DFT results

1. ThZnAsN (P4/nmm), neutral N vacancy, N-rich: r2SCAN defect formation energy 3.50 eV
2. Ti₅V₄C₆ (C2/m), neutral C vacancy, μ_C at the C-rich limit: r2SCAN defect formation energy 1.71 eV
3. AuVO₄ (C2/c), neutral O vacancy, μ_O at the O-rich limit: r2SCAN defect formation energy 2.04 eV
4. Sr₄GeSe₂ (I4̄2d), neutral Se vacancy, μ_Se at the Se-rich limit: r2SCAN defect formation energy 4.89 eV